Sr3PN (space group No. 8)
functional: r2SCAN+D4
volume: 27.2 Å³ per atom

SnGe2Si5 (space group Pmm2), -2.4% biaxial strain in the (100) plane
functional: r²SCAN
energy relative to the unstrained cell: 15.51 meV/atom
mean in-plane stress, positive in tension: -4.666 GPa

Ta2WMoAs4 (tantalum tungsten molybdenum arsenide) (space group No. 38), on the lattice of Ta2WMoP4
functional: HSE06
calculated band gap: 0.00 eV

CoCuAl5 intermetallic (space group No. 8)
functional: PBEsol
calculated band gap: 0.00 eV

chalcopyrite zinc germanium phosphide, -1.5% biaxial strain in the (001) plane
functional: r²SCAN
energy relative to the unstrained cell: 4.078 meV/atom
mean in-plane stress, positive in tension: -2.236 GPa

Sc2InAlN4 (scandium indium aluminum nitride) (space group No. 12)
functional: PBEsol
calculated band gap: 1.52 eV

GeBiTe3 (space group No. 148), +1.5% uniaxial strain along [1-100]
functional: PET-OMat-S+D3(BJ) (machine-learned potential)
volume: 32.3 Å³ per atom

MnReRh4Al6 (space group I4/mmm)
functional: LDA
remark: doubtful: it includes the strain energy of another functional's geometry
energy of mixing from MnRh2Al3 and ReRh2Al3 in the P4/mmm structure: -15.74 meV/atom

ZnBi2ZrO6 (zinc bismuth zirconium oxide) (space group No. 146)
functional: r2SCAN+D3(BJ)-ATM
hole mass (harmonic mean over directions): 1.540 m_e

Rb3K3OSe2 (space group No. 42)
functional: WC
hole mass (harmonic mean over directions): 0.712 m_e

AlBN2 (space group Pm), +2% uniaxial strain along [100], other dimensions held
functional: r2SCAN+rVV10
lowest optical phonon at the zone centre (negative if imaginary): 289.6 cm⁻¹

LaScMo10 (space group I4/mmm)
functional: r2SCAN+D3(BJ)-ATM
formation energy: 0.19 eV per atom